Simulation summary

r2SCAN+rVV10 gives a neutral oxygen interstitial defect in TaMoCN in P-3m1, #164 (32-atom cell, from the pure elements) a ΔE$_f$ of 0.8 eV.
HSE06+D3(BJ) predicts that a neutral S vacancy (site 6 of 7) in Nb2Sn2S7Se in P3m1 (36-atom cell, from the pure elements) (remark: doubtful: it includes the strain energy of another functional's geometry) has a ΔE$_f$ of 2.5 eV.
DFT-HSE06 gives a neutral Ru vacancy in Ru2BiO6 in P-31m (27-atom cell, from the pure elements) (remark: doubtful: it includes the strain energy of another functional's geometry) a ΔE$_f$ of 3.6 eV.
TM gives a neutral vacancy on the silver sublattice in Mg$_6$RhAg in I4/mmm, #139 (72-atom cell, from the pure elements) (remark: doubtful: it includes the strain energy of another functional's geometry) a ΔE$_f$ of 0.5 eV.